Simulation summary

When a (0 0 1) slab of GaCa$_{2}$ON in P4/nmm, no. 129 is calculated with r2SCAN, the E$_{surf}$ is 0.8 J/m2.